GGA-PBEsol run on Ac2NOBr [P3m1] finished: highest zone-centre vibration of the computed cell = 497.8 cm⁻¹
GGA-PBEsol run on Rb2VF4 [#139], +1% biaxial strain in the (001) plane finished: highest zone-centre vibration of the computed cell = 472.0 cm⁻¹, largest spin moment on one atom = 2.324 μB, energy relative to the unstrained cell = 1.208 meV/atom, mean in-plane stress, positive in tension = 1.129 GPa
HSE06+D3 run on ordered Hf0.25Ti0.25Zr0.5S1.5Se0.5 [#8] finished: highest zone-centre vibration of the computed cell = 347.0 cm⁻¹
r²SCAN run on ordered K0.5Rb1.5Se0.5Te0.5 [#160] finished: highest zone-centre vibration of the computed cell = 112.4 cm⁻¹, energy of mixing from Rb4SeTe and K4SeTe in the R-3m structure = 10.60 meV/atom
HSE run on CdMg2SSe2 [#44] finished: highest zone-centre vibration of the computed cell = 338.1 cm⁻¹
GGA-PBEsol run on Ga2PN [Pmc21] finished: highest zone-centre vibration of the computed cell = 582.1 cm⁻¹, energy of mixing from GaN and GaP in the P63mc structure = 164.0 meV/atom
PET-OMat-S (machine-learned potential) run on Na2ScMnSe4 [#10] finished: highest zone-centre vibration of the computed cell = 254.7 cm⁻¹
GGA-PBEsol run on KMgBi [#129] finished: highest zone-centre vibration of the computed cell = 248.8 cm⁻¹
r²SCAN+rVV10 run on HGaO2 [P1], on the lattice of HFeO2 finished: highest zone-centre vibration of the computed cell = 3303 cm⁻¹
r²SCAN run on BaSrCaF6 [#44] finished: highest zone-centre vibration of the computed cell = 348.9 cm⁻¹, energy of mixing from Ba2CaF6 and Sr2CaF6 in the Immm structure = 9.630 meV/atom
GGA-PBEsol run on Ca6HfSe2S6 [#225] finished: highest zone-centre vibration of the computed cell = 299.8 cm⁻¹, energy of mixing from Ca6HfS8 and Ca6HfSe8 in the Fm-3m structure = 13.39 meV/atom, Poisson's ratio (Hill average) = 0.228, longitudinal speed of sound in a polycrystal = 5.281 km/s, transverse speed of sound in a polycrystal = 3.135 km/s, elastic Debye temperature = 357.3 K
r²SCAN+D3(BJ) run on Sr2LuBiO6 [#225] finished: highest zone-centre vibration of the computed cell = 774.0 cm⁻¹
GGA-PBEsol run on SnSi3O8 [P1] finished: highest zone-centre vibration of the computed cell = 1104 cm⁻¹
HSE run on MgZn5S2Te4 [Cm] finished: highest zone-centre vibration of the computed cell = 309.8 cm⁻¹, energy of mixing from Zn3STe2 and Mg3STe2 in the Imm2 structure = -8.654 meV/atom
HSE run on BeCdZnS3 [#8] finished: highest zone-centre vibration of the computed cell = 606.0 cm⁻¹
r²SCAN run on Cs2HfBr4I2 [#139] finished: highest zone-centre vibration of the computed cell = 193.5 cm⁻¹
MACE-MPA-0+D3(BJ) (machine-learned potential) run on Te4O4Se3S [#8] finished: highest zone-centre vibration of the computed cell = 564.0 cm⁻¹, energy of mixing from TeOSe and TeOS in the P21/m structure = -2.454 meV/atom
HSE run on MnPtH6 [R-3] finished: highest zone-centre vibration of the computed cell = 2208 cm⁻¹, largest spin moment on one atom = 4.197 μB
r²SCAN run on Na4H2O2BrCl [#6] finished: highest zone-centre vibration of the computed cell = 3771 cm⁻¹, energy of mixing from Na2HOBr and Na2HOCl in the P21/m structure = 3.327 meV/atom
r²SCAN+D4 run on ordered Ba0.5Sr0.5AlGaO4 [#147] finished: highest zone-centre vibration of the computed cell = 912.6 cm⁻¹
GGA-PBEsol run on ZnCd5Se6 [P31m] finished: highest zone-centre vibration of the computed cell = 205.1 cm⁻¹, energy of mixing from CdSe and ZnSe in the P63mc structure = 3.479 meV/atom
r²SCAN run on ordered Mg0.5Zn0.5Se0.75S0.25 [#5] finished: highest zone-centre vibration of the computed cell = 329.3 cm⁻¹, energy of mixing from MgZnSe2 and MgZnS2 in the I-42d structure = 4.078 meV/atom
rVV10 run on BiPTe2Br2 [#6] finished: highest zone-centre vibration of the computed cell = 272.3 cm⁻¹
PET-OMAD-S (machine-learned potential) run on LaW2SiGeC [#99] finished: highest zone-centre vibration of the computed cell = 742.9 cm⁻¹, energy of mixing from LaW2Si2C and LaW2Ge2C in the P4/mmm structure = -7.283 meV/atom